DFT results

BLYP gives O6V2Zn in C2/m (remark: doubtful) a conduction-band effective mass of 2.80 m₀.

LDA+U predicts that amakinite (FeH2O2) has a bulk modulus K of 74 GPa.